Computed values

Within r2SCAN meta-GGA, the (110) surface of ZnO (I4/m) (5.8 Å film) is found to have an E_vac − E_CBM of 3.9 eV. In the lab, ZnO (wurtzite, P63mc) shows an electron affinity of 4.35 eV.
CuNiPd4Sn2 (Pmmm) was studied in SevenNet-l3i5 (machine-learned potential), where its formation energy from the elements equals -0.4 eV per atom.